Calculated properties

formula, space group, system, method, remark, result
Fe7Co, P-6m2, "(11-20) surface, 3.6 Å film", LDA, "doubtful: the cells may differ in a second way, such as a distortion that only some of them made, so their differences needn't come from the stated change", electronic DOS in a window of about ±0.2 eV centered on the Fermi energy 1.164 states/eV per atom; electron spin polarization in an energy window around EF -55.17 %; maximum local spin moment 2.789 Bohr magnetons
NbIr2Cu, "I4/mmm, tetragonal", "(100) face, film thickness 7.9 Å", PBEsol, -, electronic DOS in a window of about ±0.2 eV centered on the Fermi energy 0.880 states/eV per atom
BaIrRhP2, "I-4m2, tetragonal", "(100) face, film thickness 7.8 Å", PBEsol, -, electronic DOS in a window of about ±0.2 eV centered on the Fermi energy 0.318 states/eV per atom
BaGeAs, "P-6m2, hexagonal", "(11-20) face, film thickness 13.7 Å", HSE06, -, electronic DOS in a window of about ±0.2 eV centered on the Fermi energy 0.198 states/eV per atom
RuRh4, "I4/m, tetragonal", "(001) face, film thickness 7.5 Å", r²SCAN, -, electronic DOS in a window of about ±0.2 eV centered on the Fermi energy 1.673 states/eV per atom
Ni2AgCuIn2, "P3m1, trigonal", "(11-20) face, film thickness 6.5 Å", PBEsol, -, electronic DOS in a window of about ±0.2 eV centered on the Fermi energy 0.608 states/eV per atom
V3W3Cr2, -, "(010)-oriented film, approximately 8 Å in thickness, {110}-oriented with respect to the parent tetragonal axes", PBEsol, -, electronic DOS in a window of about ±0.2 eV centered on the Fermi energy 0.834 states/eV per atom
YNi2Cu4, I4/mmm, "(101) surface, 11.3 Å film", HSE06, -, electronic DOS in a window of about ±0.2 eV centered on the Fermi energy 0.366 states/eV per atom
SmNi2B2C, "I4/mmm, tetragonal", -, r²SCAN, -, electronic DOS in a window of about ±0.2 eV centered on the Fermi energy 0.954 states/eV per atom; electron spin polarization in an energy window around EF 70.54 %; maximum local spin moment 5.155 Bohr magnetons
ordered Hf0.2Ti0.8N, "I4/mmm, tetragonal", "(110) face, film thickness 6.4 Å", HSE06, -, electronic DOS in a window of about ±0.2 eV centered on the Fermi energy 0.314 states/eV per atom
ScZrCu4Ga2, "P-6m2, hexagonal", -, HSE06, -, electronic DOS in a window of about ±0.2 eV centered on the Fermi energy 0.283 states/eV per atom
PtAu3, "I4/mmm, tetragonal", -, BEEF-vdW, -, electronic DOS in a window of about ±0.2 eV centered on the Fermi energy 0.249 states/eV per atom
PdNiAu6, "I4/mmm, tetragonal", "(100) face, film thickness 6.0 Å", PBEsol, -, electronic DOS in a window of about ±0.2 eV centered on the Fermi energy 0.782 states/eV per atom; electron spin polarization in an energy window around EF -55.88 %; maximum local spin moment 0.578 Bohr magnetons
VPd2NiGe2, "P2_1/m, monoclinic", "(001) face, film thickness 7.2 Å", PBEsol, -, electronic DOS in a window of about ±0.2 eV centered on the Fermi energy 0.689 states/eV per atom; electron spin polarization in an energy window around EF 32.43 %; maximum local spin moment 1.532 Bohr magnetons
Ru2Ir, P-3m1, "(10-10) surface, 7.0 Å film", LDA, -, electronic DOS in a window of about ±0.2 eV centered on the Fermi energy 1.230 states/eV per atom
Sc3HfCu2, "P4/mmm, tetragonal", -, vdW-DF3-opt1, -, electronic DOS in a window of about ±0.2 eV centered on the Fermi energy 0.934 states/eV per atom
Hf5TiN5, C2/m, "(100) surface, 4.7 Å film", r²SCAN, -, electronic DOS in a window of about ±0.2 eV centered on the Fermi energy 0.576 states/eV per atom
Cs2TaF2Br4, "C2/m, monoclinic", "(110) face, film thickness 12.2 Å", r²SCAN, -, electronic DOS in a window of about ±0.2 eV centered on the Fermi energy 0.550 states/eV per atom
CaPtZn2, "R3m, rhombohedral", "(11-20) face, film thickness 6.5 Å", r²SCAN, -, electronic DOS in a window of about ±0.2 eV centered on the Fermi energy 0.410 states/eV per atom
AgAl, "P4/nmm, tetragonal", -, PBEsol, -, electronic DOS in a window of about ±0.2 eV centered on the Fermi energy 0.349 states/eV per atom
CrWCN, P3m1, "(11-20) surface, 7.0 Å film", HSE06, -, electronic DOS in a window of about ±0.2 eV centered on the Fermi energy 0.197 states/eV per atom
V7W6, R-3m, "(10-11) surface, 4.2 Å film", r²SCAN, -, electronic DOS in a window of about ±0.2 eV centered on the Fermi energy 1.393 states/eV per atom
NiTe, R3m, "sheet, 1 layer", r²SCAN+D3(BJ), -, electronic DOS in a window of about ±0.2 eV centered on the Fermi energy 0.815 states/eV per atom
Mn2AlSi, -, "(100)-oriented film, thickness ≈ 8 Å, indices referred to the ordered cell", LDA, -, electronic DOS in a window of about ±0.2 eV centered on the Fermi energy 0.826 states/eV per atom; electron spin polarization in an energy window around EF -15.94 %; maximum local spin moment 2.399 Bohr magnetons
TiNb4Mo5, "P4/mmm, tetragonal", -, r²SCAN+SOC, -, electronic DOS in a window of about ±0.2 eV centered on the Fermi energy 0.831 states/eV per atom
SrMgPdGe2, "I-4m2, tetragonal", "(100) face, film thickness 8.6 Å", SCAN+rVV10, doubtful, electronic DOS in a window of about ±0.2 eV centered on the Fermi energy 0.459 states/eV per atom
Ti2V2Ir, "I4/mmm, tetragonal", "(110) face, film thickness 6.4 Å", r²SCAN, -, electronic DOS in a window of about ±0.2 eV centered on the Fermi energy 1.112 states/eV per atom
NbW2Mo, "F-43m, cubic", "(110) face, film thickness 6.7 Å", WC, -, electronic DOS in a window of about ±0.2 eV centered on the Fermi energy 1.039 states/eV per atom
Mn3Au4, "I4/mmm, tetragonal", "(110) face, film thickness 11.7 Å", PBEsol, not the ground state, electronic DOS in a window of about ±0.2 eV centered on the Fermi energy 0.625 states/eV per atom; electron spin polarization in an energy window around EF -42.55 %; maximum local spin moment 4.059 Bohr magnetons
Sc5Fe, "C2/m, monoclinic", "(100) face, film thickness 20.4 Å", optPBE-vdW, -, electronic DOS in a window of about ±0.2 eV centered on the Fermi energy 1.342 states/eV per atom
Sc5ZrP6, "C2/m, monoclinic", "(010) face, film thickness 5.6 Å", vdW-DF-cx, -, electronic DOS in a window of about ±0.2 eV centered on the Fermi energy 0.491 states/eV per atom
La2Pd6P, R-3m, -, HISS, -, electronic DOS in a window of about ±0.2 eV centered on the Fermi energy 0.350 states/eV per atom